| Crystal | Symmetry | Theory | Remark | Enthalpy of formation [eV per atom] |
|---|---|---|---|---|
| KNaCaSn | F-43m | PET-OMat-S (machine-learned potential) | - | -0.3 |
| La<sub>4</sub>RuZn | Cmmm | mBEEF | doubtful: it includes the strain energy of another functional's geometry | -0.2 |
| BaCaZnSb2 | Cmc21 | PET-OMat-S (machine-learned potential) | - | -0.9 |
| ZrSb<sub>2</sub>O<sub>6</sub>F<sub>2</sub> | P-3m1 | SevenNet-0+D3(BJ) (machine-learned potential) | - | -1.9 |
| MgLa<sub>2</sub>SiO<sub>6</sub> | R-3 | HSE06 hybrid DFT | doubtful: it includes the strain energy of another functional's geometry | -3.3 |
| PtPbS | Pca2<sub>1</sub> | DFT (PBEsol) | - | -0.4 |
| V<sub>4</sub>Au | I4/m | PET-OMAD-S (machine-learned potential) | - | -0.1 |
| Sc<sub>2</sub>SbBi | P6<sub>3</sub>/mmc | HSE06 hybrid DFT | - | -1.0 |
| BaCaAlAu<sub>2</sub> | I-4m2 | LDA+SOC | doubtful: it includes the strain energy of another functional's geometry | -0.6 |
| Y<sub>3</sub>AlN | Pm-3m | vdW-DF-cx | - | -1.1 |
| BiGaS<sub>3</sub> | P2<sub>1</sub>/m | r²SCAN+rVV10 | doubtful: it includes the strain energy of another functional's geometry | -0.6 |
| K<sub>2</sub>Au<sub>2</sub>Se<sub>3</sub>S | Amm2 | r²SCAN+SOC | doubtful: it includes the strain energy of another functional's geometry | -0.7 |
| Mo<sub>3</sub>RuN<sub>4</sub> | P-3m1 | r2SCAN meta-GGA | - | -0.2 |
| MoCo<sub>2</sub>Au<sub>2</sub> | P-3m1 | OFR2 | - | 0.3 |
| CsSnTeS2 | P1 | r²SCAN+SOC | - | -0.7 |
| TiNi<sub>2</sub>As<sub>2</sub> | P-3m1 | vdW-DF-cx | - | -0.4 |